Computed values

[r²SCAN] V at the Σ3 (112)[1-10] symmetric tilt grain boundary of bcc Mo, substituted for Mo where the boundary is most open, one solute atom per 0.73 nm² of grain boundary (remark: this method missed its lab check): ΔE_seg (bulk Mo substitutional reference, negative = exothermic segregation) = 0.16 eV